At the DFT-PBEsol level, diffusion of the pair of substitutional C and a vacancy on Si sites along the (103)[010] symmetric tilt grain boundary in C11b WSi2 (remark: not checked against measurements) shows a migration barrier E_m, [010] direction of 2.09 eV, a migration barrier E_m, [-301] direction of 3.27 eV, a migration barrier along the easiest direction, referenced to bulk of 0.17 eV and a migration barrier in the easiest direction minus the bulk's, plus the segregation energy of -2.17 eV.
At the r2SCAN on HSE06 geometries level, a defect pair of a gallium-for-hafnium substitution and a scandium-for-hafnium substitution in ordered Hf0.5Zr0.5O2 (Pc, monoclinic) (polar orthorhombic phase, Hf and Zr in alternate (001) planes, charge -1, spin 1/2, about C1 symmetry, nucleus: Ga with 6 O at 1.98 to 2.06 Å, part of the defect, 2.0 Å from the atom with the most spin) (remark: this charge is never the stable one; the isotropic part lacks core polarization; in a test radical the isotropic part was over 25% off the all-electron value) shows an A_iso(⁶⁹Ga) of -93.9 MHz and an anisotropic part (A∥ − a_iso)/2 of the ⁶⁹Ga hyperfine interaction of 0.91 MHz.
At the r2SCAN with semicore states level, an In atom (bonded to 6 O at 2.09 to 2.29 Å) in amorphous In-Ga oxide (In:Ga = 1:1) (defect-free, quenched sample 8) (remark: such values missed their lab check, which had only other elements; a learned potential made the glass) shows a quadrupole coupling constant C_Q of ¹¹⁵In of -148 MHz.
According to DFT-HSE06, a germanium monovacancy near the interface of GeO2 with the (001) face of germanium (2.1 Å into the Ge from interface 1, at a site bonded to 4 Ge) (remark: one site in one model; the defect moves or rebonds away from this site; includes a wider rearrangement of the stack; not converged with the cell's size; this method missed its lab check) has a vertical trap level E_T − E_V(Ge) for charge -1 → -2 of 0.81 eV, a relaxation energy after the vertical transition from charge -1 to -2 of 0.36 eV, a vertical trap level E_T − E_V(Ge) for charge -2 → -1 of 0.19 eV, a relaxation energy after the vertical transition from charge -2 to -1 of 0.26 eV and a ΔQ (-1/-2) of 4.4 amu^½ Å.